First-principles data

4H-SiC, palladium on the silicon site, 4H polytype, charge -1, spin 3/2, on the hexagonal site of Si, about C3v symmetry, nucleus: C with 4 Si at 1.88 to 1.89 Å, 4.77 Å from the atom with the most spin, mean of 3 alike by r²SCAN on HSE06 geometries (remark: in a test radical the isotropic part was over 25% off the all-electron value) -> isotropic ¹³C hyperfine coupling constant 6.06 MHz, ¹³C anisotropic hyperfine parameter b (A∥ = a + 2b) 1.00 MHz
cubic diamond (C), rhodium substitutional, charge 0, spin 1/2, about C3v symmetry, nucleus: C with 3 C at 1.49 Å and 1 Rh at 1.83 Å, with the most spin by PBEsol on HSE06 geometries -> isotropic ¹³C hyperfine coupling constant 32.7 MHz, ¹³C anisotropic hyperfine parameter b (A∥ = a + 2b) 37.6 MHz, Voronoi atomic spin population ρ 0.296 electrons